DFT results

IrPt<sub>3</sub>Sb<sub>8</sub>(0001) slab (R-3, rhombohedral), 3.7 Å film by vdW-DF2 (remark: doubtful: it includes the strain energy of another functional's geometry) → surface energy γ 0.34 J/m^2
Sr<sub>2</sub>AlBiO<sub>6</sub>(100) slab (I4/m, tetragonal), 11.1 Å film by HSE06 hybrid DFT → surface energy γ 1.16 J/m^2
Sr<sub>2</sub>TeBr<sub>2</sub>(11-20) slab (P-3m1, trigonal), 7.1 Å film by HSE06 hybrid DFT → surface energy γ 0.42 J/m^2
CaLaCuGa(110) slab (F-43m, cubic), 7.7 Å film by r2SCAN+SOC → surface energy γ 0.85 J/m^2